a (110)-oriented intermetallic Sc4Pd5Ag surface (space group P4/mmm) (9.3 Å thick layer) was studied in rev-vdW-DF2, where its work function equals 3.98 eV. The (001) surface of CuAl6 (space group I4/mmm) (13.4 Å film) was studied in PBEsol, where its work function equals 4.35 eV. Within PBEsol, a (001)-oriented intermetallic Ti3In surface (space group Pmmn) (10.5 Å thick layer) is found to have a work function of 4.08 eV. Within HSE06, a (100) slab of SrMgGaGe2 (strontium magnesium gallium germanide) (space group I-4m2) (4.3 Å thick layer) is found to have a work function of 3.47 eV. Within LDA, the (001) surface of TiVGe (space group Pnma) (16.0 Å film) is found to have a work function of 4.47 eV. a (010)-oriented intermetallic MnFe2Co3 surface (space group Cmmm) (4.0 Å thick layer) was studied in r2SCAN, where its work function equals 4.79 eV. Within r2SCAN, the (101) surface of V6Ga2C (space group I4/mmm) (8.8 Å film) is found to have a work function of 4.30 eV. Within r2SCAN+SOC, a (100)-oriented intermetallic BaAg2Sn2 surface (space group I4/mmm) (9.6 Å thick layer) is found to have a work function of 3.73 eV. The (100) surface of Ta4Ga2C (space group Pbam) (10.8 Å film) was studied in r2SCAN, where its work function equals 4.24 eV. A neutral Se vacancy (next to 2 Ti and 1 V) in a sheet of TiV2Se6 (27-atom cell) was studied in PBEsol (remark: doubtful), where its work function equals 5.03 eV. The (11-20) surface of BaPdNiGa (space group R3m) (4.3 Å film) was studied in vdW-DF-cx, where its work function equals 3.48 eV. Within LDA, a thin film exposing the (100) face of intermetallic CaScTaIr2 (about 9 Å thick, with ruthenium in place of the outermost iridium) is found to have a work function of 3.18 eV. A (11-20) film of V2AlC (about 7 Å thick (on the ordered crystal's own axes), with In for the outermost Al) was studied in r2SCAN, where its work function equals 3.75 eV. A (100) slab of TiIrCoGe (titanium iridium cobalt germanide) (space group I-4m2) (3.8 Å thick layer) was studied in mBEEF, where its work function equals 3.72 eV. Within r2SCAN+rVV10+SOC, a (001) slab of TaMoB (tantalum molybdenum boride) (space group Cmcm) (7.9 Å thick layer) is found to have a work function of 3.93 eV. a (110)-oriented intermetallic RuPt surface (space group P4/mmm) (11.4 Å thick layer) was studied in vdW-DF3-opt1, where its work function equals 5.54 eV. Within PBEsol, the (100) surface of MgMnSi (space group P4/nmm) (5.7 Å film) is found to have a work function of 4.21 eV. a (001)-oriented FeB-type hafnium monosilicide surface (space group Pnma) (5.2 Å thick layer) was studied in rev-vdW-DF2, where its work function equals 4.38 eV. Within r2SCAN+D3(BJ), the (100) surface of MgSc2Au2 (space group P4/mbm) (7.6 Å film) is found to have a work function of 3.72 eV. a (110)-oriented intermetallic Sc2RuIr surface (space group Fm-3m) (9.0 Å thick layer) was studied in r2SCAN+SOC, where its work function equals 4.14 eV. a (11-20)-oriented intermetallic PdNiIn3 surface (space group P-3m1) (4.4 Å thick layer) was studied in HSE06, where its work function equals 4.35 eV. The (100) surface of Mo2BC (space group Cmcm) (7.7 Å film) was studied in PBEsol, where its work function equals 4.47 eV. A (0001) film of Ni2AgIn2 (about 10 Å thick (on the ordered crystal's own axes), with Bi for the outermost In) was studied in WC, where its work function equals 4.07 eV. Within PBEsol, a (11-20)-oriented C1 Ge4 surface (space group R-3m) (7.4 Å thick layer) is found to have a work function of 4.61 eV. Within PBEsol, a (10-10)-oriented intermetallic Sc2Rh4ZnSn surface (space group R-3m) (3.8 Å thick layer) is found to have a work function of 3.95 eV. Within PBEsol, a (0001)-oriented intermetallic MgPd6Ga8 surface (space group R-3) (10.3 Å thick layer) is found to have a work function of 4.46 eV. Within PBEsol, a thin film exposing the (101) face of intermetallic BaMgAu (roughly 12 angstroms thick, using the ordered phase's crystallographic axes) is found to have a work function of 3.43 eV. Within MS-PBEl, a (10-10)-oriented intermetallic Mg2IrAl3 surface (space group P63/mmc) (9.1 Å thick layer) is found to have a work function of 3.79 eV. Within PBEsol, a (110)-oriented intermetallic Y2ZnAl surface (space group P4/mmm) (5.0 Å thick layer) is found to have a work function of 3.37 eV. A (100) film of Ca2Pd2Bi (about 8 Å thick (on the ordered crystal's own axes)) was studied in PBEsol, where its work function equals 2.92 eV. Within HSE06, a (100)-oriented intermetallic Pd4AuSn surface (space group C2/m) (12.5 Å thick layer) is found to have a work function of 4.39 eV. a (10-10)-oriented intermetallic Zr3RuRh2 surface (space group P-3m1) (4.0 Å thick layer) was studied in rMS-RPBEl, where its work function equals 3.31 eV.